According to r2SCAN+rVV10 on rev-vdW-DF2 geometries, an ordered monolayer of the phosphonic acid C11H26NO3P (R-PO(OH)2 → RPO3H* + ½ H2, R = 11-aminoundecyl) on pristine Cu(100) (coverage 5.26 molecules nm⁻², 2 per surface cell) (remark: not checked against measurements; a proton has passed between the heads, so the equation gives their average form) has a SAM formation energy per molecule vs the unfunctionalized surface and gas-phase precursor (negative if exothermic) of -3.00 eV.
At the r2SCAN+rVV10 on rev-vdW-DF2 geometries level, an ordered monolayer of the phosphonic acid C6H7O3P (R-PO(OH)2 → RPO3H* + H*, R = phenyl, H* on a surface anion) on uncoated rutile-phase GeO$_{2}$(110) (coverage 4.2 molecules nm⁻², 3 per surface cell) (remark: not checked against measurements; sensitive to the slab's thickness; not every molecule is bonded to the surface; protons moved, so the layer isn't quite the equation's product) shows a SAM formation energy per molecule vs the unfunctionalized surface and gas-phase precursor (negative if exothermic) of -3.00 eV.
According to optB88-vdW on rev-vdW-DF2 geometries, an ordered monolayer of the amine C4H11N (R-NH2 → RNH2*, R = butyl) on bare rutile SnO2(110) (4.66 molecules per nm², 2 per cell) (remark: not checked against measurements; sensitive to the slab's thickness; not every molecule is bonded to the surface) has a SAM formation energy per molecule vs the unfunctionalized surface and gas-phase precursor (negative if exothermic) of -1.73 eV.
According to rev-vdW-DF2, an ordered monolayer of the sulfonic acid C6H6O3S (R-SO3H → RSO3* + ½ H2, R = phenyl) on pristine Ru(0001) (coverage 3.97 molecules nm⁻², 2 per surface cell) (remark: not checked against measurements) has a SAM formation energy per molecule vs the unfunctionalized surface and gas-phase precursor (negative if exothermic) of -2.11 eV, a reaction energy per unit area relative to the uncoated surface and gas-phase molecules (negative = favorable) of -8.4 eV/nm² and a substrate work function before coating of 5.34 eV.